First-principles data

Li-for-Mo substitution in amorphous Mo2C (unweighted average over sites) was studied in PBEsol on r²SCAN geometries (remark: not checked against measurements; a learned potential made the glass; only 1 site gave a value; sites were chosen for an easy hop of the host's atom), where its binding energy to a neighboring Mo vacancy (positive = attractive) equals 0.38 eV, its vacancy exchange barrier with a neighboring Mo vacancy equals 0.11 eV and its E_a(vacancy hop) − E_a(Mo self-hop), from barrier difference minus vacancy binding equals -0.95 eV.